{"formula": "the reaction 3 Ni(iPr-dad)2(g) + 1/2 [AlCl3]2(g) → Ni3Al(s) + 6 CH3CCH(g) + 9 C2H2(g) + 12 HCN(g) + 39/2 H2(g) + 3 HCl(g)", "case": "iPr-dad: 1,4-diisopropyl-1,4-diazabutadiene", "xc": "ωB97M(2) with measured sublimation enthalpies and rev-vdW-DF2's formation energy of the solid", "remark": "the same calculation in ωB97M-V missed its lab check", "ΔH_298K for the reaction [eV]": 53.00}
{"formula": "F_O defect in melt-quenched amorphous InGaZnO4 (quench rate: 270 K/ps)", "case": "O site originally coordinated by two Ga (1.88, 1.91 Å), Zn (2.09 Å) and In (2.28 Å), EF at the CBM, referenced to ½F2 and ½O2", "xc": "DFT-HSE06", "remark": "a learned potential made the glass; not checked against measurements; one site in one model; may include the glass's own relaxation; the ion has left its site, so it's more like an interstitial near a neutral vacancy; includes a lasting rearrangement of the glass", "formation energy in charge state -1 [eV]": 0.67}
{"formula": "amorphous SiO2 with 4.1 OH groups/nm²", "case": "N atom (in C16H41HfN4; bonded to H, 2 C and Hf; donating an H bond to O) of reacted Hf(NEt2)4 (turned into C16H41HfN4 (with H from the slab, on O)), adsorption density 0.34 nm⁻²", "xc": "PBEsol ΔSCF on r2SCAN+rVV10 geometries", "remark": "not checked against measurements; one small patch, and a learned potential made the glass; the surface is metastable, as it has a lower form; other products may be lower", "core-level N 1s binding-energy shift (relative to N bonded to 2 C and Hf in gaseous Hf(NEt2)4) [eV]": 2.38}
{"formula": "COOH adsorbed on Rh(111) precovered with 6.0 Cl per nm²", "case": "1.01 nm² cell", "xc": "optB88-vdW//rev-vdW-DF2", "remark": "the same calculation in rev-vdW-DF2 missed its lab check on clean surfaces", "formation energy taking H2O(g), CH4(g) and H2(g) as reference states [eV]": 1.20, "ΔΔE_ads vs. clean surface (positive = weaker binding) [eV]": 0.11}